Calculated properties

HSE06 gives an O vacancy near the interface of SiO2 on Si3N4 (model 2) (layer: amorphous SiO₂, distance from interface 1: 0.6 Å, bonded atoms: 2 Si) (remark: one site in one model; shallow levels aren't counted) a stable charge state at the a-Si₃N₄ VBM of 2 e and an equilibrium defect charge in the n-type limit, EF = EC of amorphous Si₃N₄ of -1 e.